First-principles data

Cs2AlH4F in P4/mmm by vdW-DF -> average volume per atom 21 Å^3/atom
CaF2-type nickel disilicide by DFT (LDA) -> density of states within about 0.2 eV of the Fermi energy 0.294 states/eV per atom, average Fermi velocity 6.610 10⁵ m/s, polycrystalline shear modulus in the Voigt-Reuss-Hill approximation 54.35 GPa, modulus of elasticity (Hill average) 147.0 GPa, elastic stiffness c11 207.6 GPa, elastic stiffness c12 145.2 GPa
tin lead arsenide SnPbAs2 in R3m by rVV10 -> elastic stiffness c44 -2.00 GPa
zirconium tin silicide Zr3SnSi in Cmmm by DFT-r2SCAN -> average volume per atom 21 Å^3/atom
BaCo3Ni2 in P6/mmm, on the lattice of BaRh3Ni2 by DFT-HSE06 -> density of states within about 0.2 eV of the Fermi energy 0.333 states/eV per atom, DOS spin polarization near E_F -41.26 %, highest spin magnetic moment among all atomic sites 2.081 Bohr magnetons
Mg2Cd5Se2Te5 in R3m by DFT-PBEsol -> average volume per atom 32 Å^3/atom
C4H4I2ZnN2 in Imma, at a pressure of 1.5 GPa by rVV10 -> average volume per atom 14 Å^3/atom
Hf2SnSiO8 in P2/m by MS1 (remark: doubtful: it includes the strain energy of another functional's geometry) -> formation energy per atom -2.8 eV per atom
potassium hexafluorobromate in R-3m by DFT-PBEsol -> a 7.635 angstrom, cell length c 7.326 angstrom, mass density 3.138 g cm⁻³, average nearest-neighbor distance ⟨d_NN⟩ 2.011 angstrom
WC-type molybdenum monocarbide, -2% [1-100] uniaxial strain by DFT-HSE06 -> calculated bandgap energy 0.0 eV; vs measured: unstrained MoC (phase not stated): band gap = 0 eV (a metal, no gap)
lithium ytterbium gadolinium fluoride Li2YbGdF8 in I-4 by SevenNet-0 (machine-learned potential) -> wavenumber of the lowest-lying optical phonon at the Brillouin zone centre (negative if imaginary) 84.28 1/cm
TaTi2Si2C5 in P3m1 by MACE-MPA-0 (machine-learned potential) -> K_0 160 GPa
scandium titanium zinc nitride Sc2TiZnN in P4/mmm by DFT-r2SCAN -> density of states within about 0.2 eV of the Fermi energy 0.444 states/eV per atom
NaCaSbCl6 in P312 by PET-OMat-S (machine-learned potential) -> elastic stiffness c44 5.55 GPa, Hill-averaged Poisson ratio 0.317, longitudinal wave velocity of the polycrystalline aggregate 3.200 km s⁻¹, transverse elastic wave velocity in the polycrystal 1.657 km s⁻¹, θ_D^el 178.9 K
CsGaSe2 in C2/c by rSCAN -> calculated min. direct gap 3.012 eV
potassium scandium sulfide KScS2 in C2 by mBEEF (remark: doubtful) -> harmonic mean of the directional hole effective masses 2.908 m₀